First-principles data

[r2SCAN] gallium mononitride, Mn_Ga–B_Ga pair, charge 0, C1 symmetry, local vibrational mode: the 3rd highest of 9 (remark: may lie within the host's longitudinal optical band): fractional contribution of the defect's boron atom to the kinetic energy of the mode = 0.33, mode kinetic energy fraction on N at 1.67 Å from the defect's B = 0.14, mode kinetic energy fraction on N at 1.66 Å from the defect's B = 0.09, mode kinetic energy fraction on N at 1.62 Å from the defect's B = 0.09, modal KE fraction (nearby N, higher value of 2) = 0.08, fraction of the mode's kinetic energy on a nearby N atom (smaller contribution of 2 such atoms) = 0.02